First-principles data

- Ti4C2SbS (P-6m2, No. 187): r²SCAN ε_2^inter(3 eV) 11, ε_2^inter(5 eV) 12
- Y4PdAg3 (P4/mmm, No. 123): r²SCAN ε_2^inter(0.5 eV) 62, ε_2^inter(0.75 eV) 37, ε_2^inter(1 eV) 19, ε_2^inter(1.25 eV) 10, ε_2^inter(1.5 eV) 6.2, ε_2^inter(2 eV) 5.5
- Sc3Rh4In (R-3m, No. 166): r²SCAN ε_2^inter(0.5 eV) 92, ε_2^inter(0.75 eV) 73, ε_2^inter(1 eV) 51, ε_2^inter(1.25 eV) 26, ε_2^inter(1.5 eV) 19, ε_2^inter(2 eV) 12
- Y2Rh3PdIn2 (P3m1, No. 156): r²SCAN ε_2^inter(0.5 eV) 89, ε_2^inter(0.75 eV) 47, ε_2^inter(1 eV) 35, ε_2^inter(1.25 eV) 30, ε_2^inter(1.5 eV) 24, ε_2^inter(2 eV) 18
- EuBe2P2 (P-3m1): r²SCAN ε_2^inter(0.5 eV) 15, ε_2^inter(0.75 eV) 9.0, ε_2^inter(1 eV) 5.2, ε_2^inter(1.25 eV) 3.4, ε_2^inter(1.5 eV) 2.7, ε_2^inter(2 eV) 2.6
- ScRuSn4 (I4/mcm, No. 140): r²SCAN ε_2^inter(3 eV) 17, ε_2^inter(5 eV) 12
- ThAsTe (P4/nmm, No. 129): r²SCAN+rVV10 ε_2^inter(0.5 eV) 8.9, ε_2^inter(0.75 eV) 2.8, ε_2^inter(1 eV) 2.0, ε_2^inter(1.25 eV) 2.7, ε_2^inter(1.5 eV) 3.8, ε_2^inter(2 eV) 5.7
- Y3Cu4Si4 (Immm, No. 71): r²SCAN ε_2^inter(3 eV) 10, ε_2^inter(5 eV) 9.9
- LaNiNb2N4 (Cmcm, No. 63): r²SCAN ε_2^inter(3 eV) 12, ε_2^inter(5 eV) 9.1
- Ca2Rh3AuSn4 (P-4m2): r²SCAN ε_2^inter(3 eV) 6.6, ε_2^inter(5 eV) 6.1
- La2AgAu (Pmn2_1, No. 31): r²SCAN ε_2^inter(0.5 eV) 76, ε_2^inter(0.75 eV) 54, ε_2^inter(1 eV) 42, ε_2^inter(1.25 eV) 34, ε_2^inter(1.5 eV) 23, ε_2^inter(2 eV) 13
- Sc8C2N3 (C2/m, No. 12): r²SCAN ε_2^inter(0.5 eV) 19, ε_2^inter(0.75 eV) 17, ε_2^inter(1 eV) 9.6, ε_2^inter(1.25 eV) 7.2, ε_2^inter(1.5 eV) 8.9, ε_2^inter(2 eV) 12
- ScNi2Cu (P4/mmm): r²SCAN ε_2^inter(3 eV) 19, ε_2^inter(5 eV) 7.1
- CaRhN (P4/mmm, No. 123): r²SCAN ε_2^inter(3 eV) 4.2, ε_2^inter(5 eV) 2.9
- CuZn2Al (Pmmn, No. 59): r²SCAN ε_2^inter(3 eV) 18, ε_2^inter(5 eV) 4.6
- Mg2B (R-3m, No. 166): r²SCAN ε_2^inter(3 eV) 4.3, ε_2^inter(5 eV) 1.1